{"formula": "BaRh0.5Ir0.5In2", "sg": "Cmcm", "case": "randomly substituted solid solution", "xc": "DFT-r2SCAN", "mixing energy [meV per atom]": 0.9, "interaction parameter Ω [eV per shared site]": 0.014, "crystal density [g/cm³]": 8.14, "volume expansion relative to Vegard's rule [%]": 0.1}
{"formula": "monoclinic ordered BeSnAs1.5P0.5", "sg": "C2", "case": "phosphorus vacancy defect", "xc": "r2SCAN with HSE06 band edges", "no. of unpaired electrons for defect charge +1": 0.00, "no. of unpaired electrons for defect charge 0": 1, "no. of unpaired electrons for defect charge -1": 0.00}
{"formula": "FePdMnAl", "sg": "I4mm", "case": "randomly substituted solid solution", "xc": "DFT-r2SCAN", "mixing energy [meV per atom]": 53.3, "interaction parameter Ω [eV per shared site]": 0.426, "total spin moment per atom [μB per atom]": 0.00, "crystal density [g/cm³]": 7.42, "volume expansion relative to Vegard's rule [%]": -1.1}
{"formula": "4H-SiC", "case": "boron–chlorine complex (B_Si–Cl_C)", "xc": "DFT-r2SCAN", "lowest energy found relative to the nearest-neighbour configuration for defects 3.61 Å apart in charge state +2 [eV]": 1.91}